DFT results

Q: What does DFT-HSE06 give for an interstitial O atom in beta-silicon nitride (charge +1, spin 1/2, about C1 symmetry, nucleus: N with 3 Si at 1.70 to 1.75 Å, 3.29 Å from the atom with the most spin)?
A: The ¹⁴N isotropic hyperfine coupling constant is 4.30 MHz, the ¹⁴N dipolar HFCC A_dip (A∥ = A_iso + 2A_dip) is 1.13 MHz, the ¹⁴N nuclear quadrupole coupling constant is -2.24 MHz, the asymmetry of the EFG tensor is 0.27, the ∫(ρ↑ − ρ↓) dV over the atom's Voronoi cell is 0.018 electrons and the s contribution to the site's PAW-sphere spin magnetisation is 0.002 electrons.

Q: What does r2SCAN on HSE06 geometries give for B on Ga's site next to a vacancy of Ga in wurtzite GaN (space group P63mc) (charge -2, spin 1/2, about C1 symmetry, nucleus: N with 1 B at 1.66 Å and 3 Ga at 1.99 to 2.00 Å, 2.5 Å from the atom with the most spin) (remark: in a test radical the isotropic part was over 25% off the all-electron value)?
A: The ¹⁴N isotropic hyperfine coupling constant is 18.3 MHz and the ¹⁴N dipolar HFCC A_dip (A∥ = A_iso + 2A_dip) is 3.86 MHz.

Q: What does PBEsol on HSE06 geometries give for a vacancy of Al in wurtzite AlN (space group P63mc) (charge -1, spin 1, about Cs symmetry, nucleus: N with 4 Al at 1.89 to 1.93 Å, 2.88 Å from the atom with the most spin, mean of 3 alike)?
A: The ¹⁴N isotropic hyperfine coupling constant is 1.49 MHz, the ¹⁴N dipolar HFCC A_dip (A∥ = A_iso + 2A_dip) is 1.08 MHz, the ¹⁴N nuclear quadrupole coupling constant is 0.13 MHz and the ∫(ρ↑ − ρ↓) dV over the atom's Voronoi cell is 0.039 electrons.

Task: estimate the PBEsol on HSE06 geometries result for an interstitial N atom paired with an interstitial O atom in Si (silicon) (charge 0, spin 1/2, about Cs symmetry, nucleus: N with 3 Si at 1.72 to 1.75 Å, part of the defect, 1.72 Å from the atom with the most spin) (remark: this charge is never the stable one).
Answer: ¹⁴N isotropic hyperfine coupling constant 4.57 MHz, ¹⁴N dipolar HFCC A_dip (A∥ = A_iso + 2A_dip) 0.58 MHz, ¹⁴N nuclear quadrupole coupling constant -1.94 MHz and ∫(ρ↑ − ρ↓) dV over the atom's Voronoi cell 0.014 electrons

Q: What does DD-PBE0 on HSE06 geometries give for an O vacancy in sinoite (disilicon dinitride oxide) (charge -1, spin 1/2, about C1 symmetry, nucleus: N with 3 Si at 1.72 to 1.79 Å, 1.79 Å from the atom with the most spin)?
A: The ¹⁴N isotropic hyperfine coupling constant is 17.6 MHz, the ¹⁴N dipolar HFCC A_dip (A∥ = A_iso + 2A_dip) is 0.66 MHz, the ¹⁴N nuclear quadrupole coupling constant is -2.28 MHz and the ∫(ρ↑ − ρ↓) dV over the atom's Voronoi cell is 0.028 electrons.